DFT results

α-quartz SiO2 (P3221), C on O's site next to C on Si's site, charge +2, C1 symmetry, atom: the other of the defect's two C, with 1 O, 1 C and 1 Si as neighbours; r²SCAN; highest local vibrational mode (LVM) frequency with only this atom allowed to move: 1215 1/cm; second-highest vibrational wavenumber from the single-atom partial Hessian (all other atoms frozen): 848 1/cm; Einstein wavenumber along the softest principal axis (all other atoms fixed): 598 1/cm
4H-SiC (P63mc), Al on Si's site next to C on Si's site, 4H polytype, charge -1, C1 symmetry, atom: the defect's C, with 4 C as neighbours; r²SCAN; highest local vibrational mode (LVM) frequency with only this atom allowed to move: 724 1/cm; second-highest vibrational wavenumber from the single-atom partial Hessian (all other atoms frozen): 678 1/cm; Einstein wavenumber along the softest principal axis (all other atoms fixed): 671 1/cm
diamond cubic Si (Fd3̄m, No. 227), nearest-neighbor N(Si)–As(Si) pair, charge 0, C3v symmetry, atom: the defect's N, with 3 Si as neighbours; r²SCAN; highest local vibrational mode (LVM) frequency with only this atom allowed to move: 623 1/cm; second-highest vibrational wavenumber from the single-atom partial Hessian (all other atoms frozen): 615 1/cm; Einstein wavenumber along the softest principal axis (all other atoms fixed): 340 1/cm
α-Al₂O₃, nearest-neighbor Hᵢ–Ga(Al) pair, charge +1, C1 symmetry, atom: the defect's H, with 1 O as neighbours; r²SCAN; highest local vibrational mode (LVM) frequency with only this atom allowed to move: 3099 1/cm; second-highest vibrational wavenumber from the single-atom partial Hessian (all other atoms frozen): 1242 1/cm; Einstein wavenumber along the softest principal axis (all other atoms fixed): 805 1/cm
monoclinic HfO2 (P21/c), C on O's site next to N on O's site, charge +3, at a 3-fold site of O, C1 symmetry, atom: the defect's C, with 1 N and 2 Hf as neighbours; r²SCAN; highest local vibrational mode (LVM) frequency with only this atom allowed to move: 1540 1/cm; second-highest vibrational wavenumber from the single-atom partial Hessian (all other atoms frozen): 444 1/cm; Einstein wavenumber along the softest principal axis (all other atoms fixed): 309 1/cm
beta-Si₃N₄, nearest-neighbor Oᵢ–V(Si) pair, charge -3, Cs symmetry, atom: the defect's O, with 1 N as neighbours; PBEsol at r²SCAN's lattice (remark: the defect has a further local mode, which wasn't calculated); highest local vibrational mode (LVM) frequency with only this atom allowed to move: 793 1/cm
tetragonal HfSiO₄ (I4₁/amd, No. 141), Si(Hf), charge -2, C1 symmetry, atom: the defect's Si, with 3 O as neighbours; r²SCAN; highest local vibrational mode (LVM) frequency with only this atom allowed to move: 325 1/cm; second-highest vibrational wavenumber from the single-atom partial Hessian (all other atoms frozen): 297 1/cm; Einstein wavenumber along the softest principal axis (all other atoms fixed): 262 1/cm
orthorhombic Si₂N₂O (Cmc2₁, No. 36), O(N), charge -1, C1 symmetry, atom: the defect's O, with 2 Si as neighbours; r²SCAN; highest local vibrational mode (LVM) frequency with only this atom allowed to move: 962 1/cm; second-highest vibrational wavenumber from the single-atom partial Hessian (all other atoms frozen): 464 1/cm; Einstein wavenumber along the softest principal axis (all other atoms fixed): 310 1/cm
2H-AlN, nearest-neighbor Hᵢ–Hᵢ pair, charge 0, C3v symmetry, atom: one of the defect's two H, with 1 H as neighbours; r²SCAN; highest local vibrational mode (LVM) frequency with only this atom allowed to move: 3136 1/cm; second-highest vibrational wavenumber from the single-atom partial Hessian (all other atoms frozen): 745 1/cm; Einstein wavenumber along the softest principal axis (all other atoms fixed): 741 1/cm
monoclinic ZrO2 (P21/c), Cl on O's site next to N on O's site, charge +3, at a 3-fold site of O, C1 symmetry, atom: the defect's N, with 1 O and 2 Zr as neighbours; r²SCAN; highest local vibrational mode (LVM) frequency with only this atom allowed to move: 786 1/cm; second-highest vibrational wavenumber from the single-atom partial Hessian (all other atoms frozen): 553 1/cm; Einstein wavenumber along the softest principal axis (all other atoms fixed): 334 1/cm
wurtzite ZnO (P6₃mc, No. 186), nearest-neighbor Hᵢ–Ag(Zn) pair, charge 0, Cs symmetry, atom: the defect's H, with 1 O and 1 Ag as neighbours; r²SCAN; highest local vibrational mode (LVM) frequency with only this atom allowed to move: 3279 1/cm; second-highest vibrational wavenumber from the single-atom partial Hessian (all other atoms frozen): 706 1/cm; Einstein wavenumber along the softest principal axis (all other atoms fixed): 693 1/cm
diamond-cubic Ge (Fd3̄m, No. 227), nearest-neighbor Hᵢ–Fᵢ pair, at the measured lattice, charge 0, C3v symmetry, atom: the defect's F, with 1 Ge as neighbours; r²SCAN (remark: the structure may be metastable in r2SCAN); highest local vibrational mode (LVM) frequency with only this atom allowed to move: 417 1/cm; second-highest vibrational wavenumber from the single-atom partial Hessian (all other atoms frozen): 240 1/cm; Einstein wavenumber along the softest principal axis (all other atoms fixed): 239 1/cm
monoclinic ordered Hf₀.₅Zr₀.₅O₂ (Pc, No. 7), nearest-neighbor Hᵢ–Y(Hf) pair, polar orthorhombic phase, Hf and Zr in alternate (001) planes, charge -2, C1 symmetry, atom: the defect's H, with 1 Zr, 1 Hf, 5 O and 1 Y as neighbours; r²SCAN; highest local vibrational mode (LVM) frequency with only this atom allowed to move: 1474 1/cm; second-highest vibrational wavenumber from the single-atom partial Hessian (all other atoms frozen): 1172 1/cm; Einstein wavenumber along the softest principal axis (all other atoms fixed): 1085 1/cm
CuAu-I ordered InGaAs2 (P-4m2), Si on Ga's site next to interstitial H, In and Ga in alternate (001) planes (the real alloy is mostly random), charge 0, Cs symmetry, atom: the defect's H, with 1 Si as neighbours; r²SCAN; highest local vibrational mode (LVM) frequency with only this atom allowed to move: 1918 1/cm; second-highest vibrational wavenumber from the single-atom partial Hessian (all other atoms frozen): 893 1/cm; Einstein wavenumber along the softest principal axis (all other atoms fixed): 810 1/cm
InGaZnO4 (P2/m), Si on Ga's site next to interstitial O, Ga and Zn ordered in rows, charge -1, C1 symmetry, atom: the defect's O, with 1 Si, 1 Ga and 1 Zn as neighbours; r²SCAN; highest local vibrational mode (LVM) frequency with only this atom allowed to move: 824 1/cm; second-highest vibrational wavenumber from the single-atom partial Hessian (all other atoms frozen): 558 1/cm; Einstein wavenumber along the softest principal axis (all other atoms fixed): 323 1/cm
hexagonal GaN, Fᵢ, charge -1, C3v symmetry, atom: the defect's F, with 3 Ga and 6 N as neighbours; r²SCAN (remark: further local modes may be missing); highest local vibrational mode (LVM) frequency with only this atom allowed to move: 484 1/cm; second-highest vibrational wavenumber from the single-atom partial Hessian (all other atoms frozen): 482 1/cm; Einstein wavenumber along the softest principal axis (all other atoms fixed): 416 1/cm